Relaxed structures from a DFT study of these cases:
- the reaction Mg(dmae)* + Hdmae(g) → Mg(dmae)2* + H* (on O) (dmae = 2-dimethylaminoethoxide) at a top Mg atom (originally bonded to 5 O) on bare MgO(100)
- the reaction Mg(dmae)2* + 2 H* (on O) → Mg vacancy holding 2 H + Mg(dmae)2(g) (dmae = 2-dimethylaminoethoxide) at a top Mg atom (originally bonded to 5 O) on bare MgO(100)
- the reaction Mg* + 2 Hdmae(g) → Mg vacancy holding 2 H + Mg(dmae)2(g) (dmae = 2-dimethylaminoethoxide) at a top Mg atom (originally bonded to 5 O) on bare MgO(100)
- the etch reaction MgO(s) + 2 Hdmae(g) → Mg(dmae)2(g) + H2O(g) (dmae = 2-dimethylaminoethoxide) of bulk MgO (Fm-3m)
- a top Mg atom (originally bonded to 5 O) carrying 1 dmae (the surface has 1 H on its O atoms; dmae = 2-dimethylaminoethoxide) on bare MgO(100)
- a top Mg atom (originally bonded to 5 O) carrying 2 dmae (the surface has 2 H on its O atoms; dmae = 2-dimethylaminoethoxide) on bare MgO(100)

They can include metastable forms and reference structures, such as a clean host or a free molecule. Learned potentials proposed many of the starting structures, and made any amorphous part.

A slab (C8H22Mg48N2O50), relaxed in r2SCAN+rVV10 with the first 32 atoms held:
130
Lattice="11.8655 0 0 0 11.8655 0 0 0 25" pbc="T T F"
O 1.464 1.476 6
O 4.431 1.476 6
O 7.397 1.476 6
O 10.364 1.476 6
Mg 2.948 2.96 6.04
Mg 5.915 2.96 6.04
Mg 8.881 2.96 6.04
Mg 11.847 2.96 6.04
O 1.464 4.442 6
O 4.431 4.442 6
O 7.397 4.442 6
O 10.364 4.442 6
Mg 2.948 5.926 6.04
Mg 5.915 5.926 6.04
Mg 8.881 5.926 6.04
Mg 11.847 5.926 6.04
O 1.464 7.408 6
O 4.431 7.408 6
O 7.397 7.408 6
O 10.364 7.408 6
Mg 2.948 8.892 6.04
Mg 5.915 8.892 6.04
Mg 8.881 8.892 6.04
Mg 11.847 8.892 6.04
O 1.464 10.375 6
O 4.431 10.375 6
O 7.397 10.375 6
O 10.364 10.375 6
Mg 2.948 11.859 6.04
Mg 5.915 11.859 6.04
Mg 8.881 11.859 6.04
Mg 11.847 11.859 6.04
Mg 1.469 1.468 8.107
Mg 10.348 1.459 8.12
O 2.954 2.975 8.143
O 5.913 2.976 8.058
O 8.881 2.982 8.137
O 11.85 2.964 8.115
Mg 1.468 4.441 8.111
Mg 4.479 4.404 8.125
Mg 7.351 4.404 8.129
Mg 10.361 4.442 8.109
O 2.954 5.913 8.137
O 8.875 5.918 8.136
O 11.848 5.931 8.119
Mg 1.457 7.418 8.1
Mg 4.426 7.404 8.109
Mg 7.401 7.403 8.111
Mg 10.371 7.42 8.099
O 2.932 8.886 8.101
O 5.915 8.878 8.101
O 8.891 8.882 8.103
O 11.848 8.892 8.112
Mg 1.462 10.381 8.105
Mg 4.427 10.383 8.104
Mg 7.413 10.397 8.119
Mg 10.351 10.393 8.121
O 2.944 11.859 8.123
O 8.883 11.862 8.134
O 11.85 11.857 8.111
Mg 4.487 1.502 8.184
Mg 7.356 1.495 8.194
O 5.912 5.914 8.185
O 5.911 11.842 8.164
Mg 5.915 8.883 10.143
O 1.443 1.47 10.234
O 10.404 1.487 10.238
Mg 2.888 2.908 10.178
Mg 8.941 2.919 10.167
Mg 11.85 2.958 10.183
O 1.458 4.449 10.245
O 10.376 4.453 10.245
Mg 11.846 5.925 10.189
Mg 2.87 5.996 10.186
Mg 8.958 6 10.186
O 1.447 7.424 10.242
O 4.396 7.44 10.203
O 7.425 7.432 10.225
O 10.383 7.425 10.241
Mg 2.935 8.908 10.163
Mg 8.892 8.909 10.158
Mg 11.847 8.907 10.183
O 4.402 10.313 10.202
O 7.413 10.306 10.212
O 1.458 10.375 10.237
O 10.377 10.363 10.226
Mg 2.94 11.838 10.205
Mg 11.845 11.859 10.175
O 4.34 1.457 10.274
O 7.48 1.495 10.25
O 7.524 4.578 10.348
Mg 5.904 6.086 10.314
Mg 5.912 11.634 10.315
O 4.307 4.558 10.362
Mg 8.882 11.858 10.375
H 7.052 4.226 11.145
H 4.785 4.251 11.168
Mg 5.908 2.044 11.295
O 5.928 0.35 12.27
O 5.965 3.682 12.264
H 5.353 8.511 12.507
H 11.032 0.083 12.739
H 3.643 7.014 12.678
H 7.054 7.995 12.673
N 8.933 0.07 12.77
H 9.734 1.992 12.833
N 5.645 6.451 12.809
H 7.798 10.199 12.753
H 10.299 10.337 12.789
H 7.964 1.926 12.943
H 3.893 5.288 13.002
C 6.038 7.842 13.037
H 7.544 5.71 13.205
C 4.25 6.293 13.226
C 10.219 11.356 13.165
C 8.889 1.447 13.26
C 7.854 11.108 13.358
C 6.467 11.75 13.446
C 6.132 4.126 13.571
C 6.532 5.591 13.608
H 5.83 10.966 13.899
H 6.916 3.562 14.101
H 5.99 8.107 14.105
H 6.512 0.685 14.208
H 5.212 3.979 14.156
H 4.124 6.476 14.305
H 10.334 11.354 14.26
H 8.957 1.496 14.358
H 8.133 10.821 14.388
H 6.553 5.928 14.659

A slab (C8H22Mg48N2O50), relaxed in r2SCAN+rVV10 with the first 32 atoms held:
130
Lattice="11.8655 0 0 0 11.8655 0 0 0 25" pbc="T T F"
O 1.464 1.476 6
O 4.431 1.476 6
O 7.397 1.476 6
O 10.364 1.476 6
Mg 2.948 2.96 6.04
Mg 5.915 2.96 6.04
Mg 8.881 2.96 6.04
Mg 11.847 2.96 6.04
O 1.464 4.442 6
O 4.431 4.442 6
O 7.397 4.442 6
O 10.364 4.442 6
Mg 2.948 5.926 6.04
Mg 5.915 5.926 6.04
Mg 8.881 5.926 6.04
Mg 11.847 5.926 6.04
O 1.464 7.408 6
O 4.431 7.408 6
O 7.397 7.408 6
O 10.364 7.408 6
Mg 2.948 8.892 6.04
Mg 5.915 8.892 6.04
Mg 8.881 8.892 6.04
Mg 11.847 8.892 6.04
O 1.464 10.375 6
O 4.431 10.375 6
O 7.397 10.375 6
O 10.364 10.375 6
Mg 2.948 11.859 6.04
Mg 5.915 11.859 6.04
Mg 8.881 11.859 6.04
Mg 11.847 11.859 6.04
Mg 1.483 1.478 8.118
Mg 10.351 1.456 8.117
O 5.92 2.976 8.064
O 8.88 2.987 8.135
O 11.846 2.965 8.109
Mg 1.477 4.435 8.119
Mg 4.46 4.388 8.127
Mg 7.36 4.395 8.098
Mg 10.364 4.444 8.106
O 2.955 5.924 8.132
O 5.92 5.912 8.15
O 8.866 5.916 8.143
O 11.843 5.935 8.115
Mg 1.457 7.418 8.1
Mg 4.417 7.413 8.1
Mg 7.407 7.416 8.102
Mg 10.37 7.422 8.102
O 2.937 8.883 8.11
O 5.912 8.872 8.108
O 8.887 8.882 8.112
O 11.848 8.892 8.112
Mg 1.464 10.382 8.106
Mg 4.431 10.386 8.111
Mg 7.406 10.4 8.129
Mg 10.352 10.393 8.123
O 2.944 11.853 8.119
O 8.883 11.858 8.135
O 11.851 11.857 8.11
Mg 4.476 1.507 8.191
Mg 7.36 1.488 8.193
O 2.951 2.975 8.159
O 5.913 11.844 8.166
Mg 11.85 -0.001 10.169
O 1.443 1.467 10.233
O 10.406 1.489 10.23
Mg 8.956 2.916 10.165
Mg 11.853 2.958 10.161
O 1.439 4.462 10.23
O 10.369 4.454 10.242
Mg 11.842 5.929 10.178
Mg 2.87 5.996 10.182
Mg 5.909 6.047 10.162
Mg 8.956 5.999 10.198
O 1.447 7.426 10.24
O 4.418 7.419 10.238
O 7.405 7.416 10.237
O 10.378 7.426 10.242
Mg 2.938 8.905 10.185
Mg 5.907 8.876 10.168
Mg 8.884 8.908 10.176
Mg 11.849 8.909 10.182
O 4.4 10.31 10.21
O 7.399 10.307 10.221
O 1.459 10.375 10.24
O 10.384 10.364 10.227
Mg 2.941 11.842 10.192
O 4.351 1.447 10.254
O 7.514 1.5 10.253
Mg 2.895 2.924 10.317
O 4.339 4.595 10.292
Mg 5.894 11.647 10.342
O 7.508 4.575 10.394
Mg 8.884 11.842 10.378
H 4.77 4.267 11.13
Mg 5.929 2.134 11.191
H 7.097 4.315 11.248
O 5.898 0.461 12.261
O 5.808 3.757 12.254
H 1.78 5.073 12.632
H 9.753 9.676 12.625
H 11.077 11.504 12.637
H 0.861 2.961 12.693
H 7.98 9.761 12.726
H 3.518 5.366 12.844
N 8.986 11.61 12.766
H 10.427 1.275 12.862
N 2.918 3.342 12.865
H 1.859 1.528 12.983
C 8.911 10.185 13.1
C 10.315 0.23 13.151
C 1.726 2.579 13.24
C 2.674 4.753 13.168
H 8.091 1.56 13.281
H 4.238 1.798 13.34
C 6.525 0.096 13.43
C 7.993 0.503 13.56
C 5.336 3.634 13.568
H 6.436 10.877 13.617
C 4.048 2.826 13.668
H 5.194 4.627 14.017
H 10.479 0.128 14.235
H 6.07 3.117 14.206
H 2.527 4.919 14.246
H 8.97 10.021 14.187
H 6.033 0.571 14.302
H 1.517 2.667 14.318
H 8.269 0.418 14.628
H 3.757 2.797 14.734

A slab (C8H22Mg48N2O50), relaxed in r2SCAN+rVV10 with the first 32 atoms held:
130
Lattice="11.8655 0 0 0 11.8655 0 0 0 25" pbc="T T F"
O 1.464 1.476 6
O 4.431 1.476 6
O 7.397 1.476 6
O 10.364 1.476 6
Mg 2.948 2.96 6.04
Mg 5.915 2.96 6.04
Mg 8.881 2.96 6.04
Mg 11.847 2.96 6.04
O 1.464 4.442 6
O 4.431 4.442 6
O 7.397 4.442 6
O 10.364 4.442 6
Mg 2.948 5.926 6.04
Mg 5.915 5.926 6.04
Mg 8.881 5.926 6.04
Mg 11.847 5.926 6.04
O 1.464 7.408 6
O 4.431 7.408 6
O 7.397 7.408 6
O 10.364 7.408 6
Mg 2.948 8.892 6.04
Mg 5.915 8.892 6.04
Mg 8.881 8.892 6.04
Mg 11.847 8.892 6.04
O 1.464 10.375 6
O 4.431 10.375 6
O 7.397 10.375 6
O 10.364 10.375 6
Mg 2.948 11.859 6.04
Mg 5.915 11.859 6.04
Mg 8.881 11.859 6.04
Mg 11.847 11.859 6.04
Mg 1.469 1.468 8.108
Mg 10.35 1.457 8.117
O 2.955 2.978 8.146
O 5.911 2.977 8.051
O 8.89 2.972 8.125
O 11.852 2.964 8.118
Mg 1.466 4.441 8.113
Mg 4.471 4.396 8.097
Mg 7.371 4.4 8.112
Mg 10.352 4.452 8.12
O 2.959 5.914 8.143
O 5.901 5.917 8.137
O 8.875 5.925 8.144
O 11.851 5.929 8.121
Mg 1.454 7.418 8.104
Mg 4.418 7.416 8.098
Mg 7.417 7.409 8.105
Mg 10.358 7.406 8.115
O 2.937 8.884 8.112
O 5.909 8.878 8.107
O 8.887 8.884 8.108
O 11.847 8.889 8.114
Mg 1.464 10.38 8.111
Mg 4.431 10.388 8.114
Mg 7.407 10.401 8.127
Mg 10.35 10.39 8.121
O 2.947 11.861 8.129
O 8.882 11.86 8.137
O 11.851 11.856 8.112
Mg 4.491 1.504 8.188
Mg 7.356 1.494 8.195
O 5.91 11.847 8.17
Mg 8.944 2.917 10.149
Mg 5.922 6.05 10.136
O 1.446 1.47 10.236
O 10.404 1.479 10.244
Mg 2.889 2.911 10.182
Mg 11.849 2.955 10.186
O 1.462 4.449 10.248
O 7.497 4.561 10.212
Mg 11.841 5.922 10.183
Mg 2.87 5.998 10.198
O 1.448 7.424 10.243
O 4.418 7.414 10.238
O 7.388 7.432 10.228
Mg 2.938 8.907 10.187
Mg 5.907 8.883 10.163
Mg 8.884 8.906 10.159
Mg 11.845 8.906 10.181
O 4.403 10.321 10.215
O 7.406 10.311 10.225
O 1.459 10.375 10.241
O 10.376 10.359 10.223
Mg 2.943 11.845 10.211
Mg 11.846 11.857 10.174
O 4.352 1.479 10.287
O 7.484 1.501 10.26
O 10.378 4.442 10.258
Mg 8.928 5.987 10.331
O 10.38 7.421 10.254
Mg 5.91 11.665 10.344
O 4.32 4.567 10.377
Mg 8.881 11.849 10.38
H 7.062 4.249 11.05
H 4.799 4.315 11.198
Mg 5.928 2.12 11.303
O 6.111 3.827 12.229
O 5.92 0.435 12.294
H 9.872 7.455 12.725
H 8.176 7.977 12.743
H 10.14 10.114 12.813
H 7.626 10.177 12.757
H 11 11.657 12.768
N 8.903 11.815 12.791
H 9.846 1.798 12.853
N 8.455 5.909 12.854
H 6.437 6.437 12.856
H 8.075 1.866 12.956
H 10.391 5.16 13.093
H 9.125 3.944 13.18
C 8.892 7.271 13.169
C 10.137 11.136 13.19
C 8.962 1.322 13.282
C 7.092 5.757 13.416
C 7.762 11.069 13.375
C 6.458 4.367 13.47
C 9.384 4.961 13.463
C 6.432 11.815 13.476
H 5.743 11.086 13.944
H 7.117 3.687 14.031
H 5.56 4.491 14.094
H 6.544 0.755 14.224
H 8.943 7.44 14.257
H 10.245 11.121 14.286
H 9.026 1.372 14.381
H 8.023 10.746 14.398
H 7.105 6.125 14.459
H 9.386 5.034 14.563

A slab (C8H22Mg48N2O50), relaxed in r2SCAN+rVV10 with the first 32 atoms held:
130
Lattice="11.8655 0 0 0 11.8655 0 0 0 25" pbc="T T F"
O 1.464 1.476 6
O 4.431 1.476 6
O 7.397 1.476 6
O 10.364 1.476 6
Mg 2.948 2.96 6.04
Mg 5.915 2.96 6.04
Mg 8.881 2.96 6.04
Mg 11.847 2.96 6.04
O 1.464 4.442 6
O 4.431 4.442 6
O 7.397 4.442 6
O 10.364 4.442 6
Mg 2.948 5.926 6.04
Mg 5.915 5.926 6.04
Mg 8.881 5.926 6.04
Mg 11.847 5.926 6.04
O 1.464 7.408 6
O 4.431 7.408 6
O 7.397 7.408 6
O 10.364 7.408 6
Mg 2.948 8.892 6.04
Mg 5.915 8.892 6.04
Mg 8.881 8.892 6.04
Mg 11.847 8.892 6.04
O 1.464 10.375 6
O 4.431 10.375 6
O 7.397 10.375 6
O 10.364 10.375 6
Mg 2.948 11.859 6.04
Mg 5.915 11.859 6.04
Mg 8.881 11.859 6.04
Mg 11.847 11.859 6.04
O 8.873 0.001 8.136
Mg 1.475 1.478 8.129
Mg 10.352 1.475 8.123
O 5.912 2.972 8.054
O 11.845 2.957 8.128
Mg 1.484 4.428 8.14
Mg 4.474 4.402 8.15
Mg 7.347 4.415 8.144
Mg 10.358 4.438 8.124
O 2.956 5.918 8.134
O 8.889 5.928 8.119
O 11.851 5.928 8.122
Mg 1.46 7.412 8.101
Mg 4.435 7.398 8.115
Mg 7.401 7.402 8.11
Mg 10.375 7.417 8.099
O 2.936 8.886 8.102
O 5.919 8.889 8.098
O 8.894 8.9 8.106
O 11.846 8.897 8.115
Mg 1.458 10.378 8.104
Mg 4.421 10.372 8.086
Mg 7.41 10.378 8.09
Mg 10.364 10.386 8.113
O 2.936 11.848 8.109
O 5.925 11.841 8.101
O 11.841 11.858 8.122
Mg 4.468 1.515 8.166
Mg 7.342 1.52 8.171
O 2.962 2.963 8.189
O 8.864 2.96 8.165
O 5.912 5.925 8.169
Mg 5.916 8.903 10.144
Mg 5.912 11.766 10.111
O 4.427 1.314 10.221
Mg 8.881 2.916 10.235
Mg 11.841 2.963 10.204
Mg 11.856 5.921 10.197
Mg 2.882 6 10.178
Mg 8.966 6.004 10.163
O 1.452 7.427 10.237
O 10.388 7.431 10.236
O 4.409 7.457 10.219
O 7.439 7.462 10.203
Mg 2.946 8.901 10.164
Mg 8.891 8.915 10.168
Mg 11.85 8.901 10.192
O 4.429 10.33 10.194
O 1.462 10.366 10.238
O 7.396 10.355 10.23
O 10.362 10.378 10.246
Mg 2.94 11.814 10.164
Mg 8.868 11.851 10.214
Mg 11.838 11.858 10.2
O 1.437 1.446 10.257
O 10.355 1.474 10.253
O 10.373 4.449 10.255
O 1.466 4.452 10.255
O 4.418 4.65 10.346
O 7.52 4.612 10.254
Mg 5.941 6.07 10.329
O 7.367 1.411 10.368
Mg 2.904 2.86 10.366
H 7.233 4.224 11.155
H 4.367 4.307 11.263
Mg 5.713 2.259 11.437
O 3.857 3.011 12.204
O 6.874 3.54 12.398
H 6.989 8.217 12.49
H 5.202 8.296 12.507
H 5.277 10.804 12.558
H 8.062 6.082 12.709
N 6.006 6.38 12.762
H 3.744 11.637 12.798
H 3.938 6.437 13.021
C 6.083 7.831 12.958
H 2.709 1.626 13.212
C 4.74 11.489 13.214
N 5.446 0.902 13.313
H 4.654 4.837 13.266
C 7.221 5.784 13.347
H 7.312 11.817 13.301
C 3.461 2.415 13.394
C 4.795 5.903 13.437
C 7.182 4.269 13.529
C 6.761 0.664 13.917
H 7.319 1.598 13.949
H 8.177 3.998 13.928
H 6.097 8.088 14.029
C 4.654 1.831 14.147
H 2.975 3.133 14.078
H 4.635 11.023 14.207
H 7.411 6.22 14.344
H 5.315 2.647 14.435
H 6.478 4.064 14.353
H 4.83 6.104 14.519
H 6.667 0.253 14.933
H 4.322 1.324 15.069
